r2SCAN+rVV10 run on Rb2BaPaSe4 (rubidium barium protactinium selenide) (space group P2/m) finished: avg. Bader charge (Rb) = 0.79 e, avg. Bader charge (Ba) = 1.42 e, avg. Bader charge (Pa) = 2.12 e, avg. Bader charge (Se) = -1.28 e
r²SCAN run on Ca2ZnAl (space group P4/mmm) finished: avg. Bader charge (Ca) = 1.28 e, avg. Bader charge (Zn) = -1.23 e, avg. Bader charge (Al) = -1.33 e
r²SCAN run on YCo9Ge4 (yttrium cobalt germanide) (space group I4/mcm) finished: avg. Bader charge (Y) = 1.81 e, avg. Bader charge (Co) = -0.11 e, avg. Bader charge (Ge) = -0.20 e
r²SCAN run on Ni-Cu-In compound Ni5CuIn2 (space group Pbam) finished: avg. Bader charge (Ni) = -0.19 e, avg. Bader charge (Cu) = -0.08 e, avg. Bader charge (In) = 0.53 e